DFT results

[PET-OMat-S (machine-learned potential)] intermetallic ScNiAl (P-62m): bulk modulus B = 106 GPa
[SCAN] Hf4NiSi (hafnium nickel silicide) (I422): DOS near EF (about ±0.2 eV) = 1.052 states/eV per atom